Pb<sub>2</sub>HgCrO<sub>6</sub> (space group P-1), (010) face, outermost layer O, subsurface O and CrO, from the bulk band edges by r2SCAN+rVV10 -> conduction band minimum below the vacuum level 4.47 eV
YScO3 (space group R-3), (0001) surface, ending in Sc over 3 O, from the bulk band edges by DFT-HSE06 -> conduction band minimum below the vacuum level -1.34 eV
KAsOF<sub>4</sub> (space group P2<sub>1</sub>/c), (001) face, outermost layer 2 F, subsurface KF, from the bulk band edges by DFT-r2SCAN -> conduction band minimum below the vacuum level 2.60 eV
Ca<sub>2</sub>ZnN<sub>2</sub> (space group I4/mmm), (110) face, outermost layer Ca<sub>2</sub>ZnN<sub>2</sub>, subsurface Ca<sub>2</sub>ZnN<sub>2</sub>, from the bulk band edges by DFT-r2SCAN -> conduction band minimum below the vacuum level 2.61 eV
CaPd3Ti4O12 (space group Im-3), (310) surface, ending in O over 2 Ti (out of Pd2Ti2) and O, from the bulk band edges by DFT-r2SCAN -> conduction band minimum below the vacuum level 4.52 eV
Sc<sub>2</sub>Ti<sub>2</sub>O<sub>7</sub> (space group C2/m), (111) face, outermost layer O, subsurface O and Sc, from the bulk band edges by DFT-HSE06 -> conduction band minimum below the vacuum level 2.37 eV
K<sub>3</sub>O(NO<sub>2</sub>) (space group I4cm), (310) face, outermost layer K, subsurface K<sub>2</sub>O<sub>2</sub>, from the bulk band edges by DFT-HSE06 -> conduction band minimum below the vacuum level 1.50 eV
luzonite-type InGa3P4 (space group P-43m), (210) surface, ending in half a plane of Ga over P, from the bulk band edges by DFT-r2SCAN -> conduction band minimum below the vacuum level 3.64 eV
KNa2CuO2 (space group I4mm), (100) surface, ending in KNa2CuO2 over KNa2CuO2, from the bulk band edges by DFT-HSE06 -> conduction band minimum below the vacuum level 0.61 eV
Ag<sub>2</sub>GeSe<sub>2</sub>S (space group Cmc2<sub>1</sub>), (100) face, outermost layer Se, subsurface Ag, from the bulk band edges by DFT-HSE06 -> conduction band minimum below the vacuum level 4.73 eV
GaMoF<sub>6</sub> (space group R-3), (10-14) face, outermost layer F, subsurface F and GaMoF<sub>2</sub>, from the bulk band edges by DFT-HSE06 -> conduction band minimum below the vacuum level 3.78 eV
Cd<sub>5</sub>SeS<sub>4</sub> (space group R3m), (11-20) face, outermost layer Cd<sub>5</sub>SeS<sub>4</sub>, subsurface Cd<sub>5</sub>SeS<sub>4</sub>, from the bulk band edges by r2SCAN+rVV10 -> conduction band minimum below the vacuum level 4.86 eV
NaNd3GeS7 (space group P63), (10-10) surface, ending in S over S and Nd, from the bulk band edges by DFT-r2SCAN (remark: 4f levels left out) -> conduction band minimum below the vacuum level 3.72 eV
InAlAs<sub>2</sub> (space group R3m), (11-20) face, outermost layer InAlAs<sub>2</sub>, subsurface InAlAs<sub>2</sub>, from the bulk band edges by r2SCAN+rVV10 -> conduction band minimum below the vacuum level 4.03 eV
Nb<sub>2</sub>RuPtSn<sub>2</sub> (space group I-42d), (101) face, outermost layer NbSn, subsurface Pt, NbSn and Ru, from the bulk band edges by DFT-HSE06 -> conduction band minimum below the vacuum level 3.63 eV
BaMg<sub>2</sub>Sb<sub>2</sub> (space group P-3m1), (10-10) face, outermost layer a half-occupied layer of Ba, subsurface MgSb, from the bulk band edges by DFT-HSE06 -> conduction band minimum below the vacuum level 1.81 eV
ZnBeTe<sub>2</sub> (space group Pmn2<sub>1</sub>), (010) face, outermost layer ZnTe, subsurface BeTe, from the bulk band edges by DFT-HSE06 -> conduction band minimum below the vacuum level 2.87 eV
SbO<sub>2</sub> (space group Pnna), (011) face, outermost layer 0.5 O (out of 2 O), subsurface a half-occupied layer of Sb, 1.5 O (out of 2 O) and Sb, from the bulk band edges by DFT-HSE06 -> conduction band minimum below the vacuum level 5.04 eV
half-Heusler ZrPtSn, (110) face, outermost layer ZrPtSn, subsurface ZrPtSn, from the bulk band edges by DFT-r2SCAN -> conduction band minimum below the vacuum level 3.46 eV
cubic SrHfO<sub>3</sub> (space group Pm-3m), (210) face, outermost layer HfO<sub>2</sub>, subsurface SrO, from the bulk band edges by DFT-r2SCAN -> conduction band minimum below the vacuum level 1.16 eV
Ba<sub>2</sub>GeO<sub>4</sub> (space group P2<sub>1</sub>/c), (001) face, outermost layer Ba, subsurface O, from the bulk band edges by DFT-r2SCAN -> conduction band minimum below the vacuum level -0.45 eV
BiRuO5 (space group P1), (001) surface, ending in O over 2 O, from the bulk band edges by r2SCAN+rVV10 -> conduction band minimum below the vacuum level 6.69 eV
GdInO3 (space group P63cm), (21-30) surface, ending in In0.5O (out of GdInO3) over half a plane of O, GdIn0.5O (out of GdInO), half a plane of O and GdInO3, from the bulk band edges by DFT-r2SCAN -> conduction band minimum below the vacuum level 3.36 eV
ZnB₂O₄ (010) (space group C2/c, #15), terminated by 2 O, with Zn and 2 B beneath, from the bulk band edges by DFT-HSE06 -> conduction band minimum below the vacuum level 2.55 eV
V<sub>4</sub>OF<sub>11</sub> (space group P1), (010) face, outermost layer 2 F, subsurface V<sub>2</sub>F<sub>2</sub>, from the bulk band edges by DFT-HSE06 -> conduction band minimum below the vacuum level 5.63 eV
Na<sub>2</sub>PtC<sub>2</sub> (space group P-3m1), (10-10) face, outermost layer Na, subsurface PtC<sub>2</sub>, from the bulk band edges by DFT-HSE06 -> conduction band minimum below the vacuum level 2.46 eV
La<sub>2</sub>Mn<sub>2</sub>O<sub>3</sub>Se<sub>2</sub> (space group I4/mmm), (001) face, outermost layer a half-occupied layer of Se, subsurface Mn<sub>2</sub>O, from the bulk band edges by DFT-HSE06 -> conduction band minimum below the vacuum level 3.65 eV
Al2TiO5 (space group Cmc21), (010) surface, ending in O over O and Ti, from the bulk band edges by DFT-HSE06 -> conduction band minimum below the vacuum level 4.37 eV
Ba2MgAs2 (space group Cmc21), (130) surface, ending in Ba over Mg, from the bulk band edges by DFT-HSE06 -> conduction band minimum below the vacuum level 1.75 eV
Ba<sub>3</sub>Zr<sub>2</sub>TiO<sub>9</sub> (space group P-3m1), (10-12) face, outermost layer a half-occupied layer of O, subsurface Ba<sub>3</sub>Zr<sub>2</sub>TiO<sub>3</sub>, from the bulk band edges by DFT-HSE06 -> conduction band minimum below the vacuum level 2.89 eV
rock-salt CsH (space group Fm-3m), (110) face, outermost layer CsH, subsurface CsH, from the bulk band edges by DFT-HSE06 -> conduction band minimum below the vacuum level 0.61 eV
Y<sub>2</sub>O<sub>2</sub>(O<sub>2</sub>) (space group C2/m), (001) face, outermost layer O, subsurface Y, from the bulk band edges by DFT-HSE06 -> conduction band minimum below the vacuum level 0.84 eV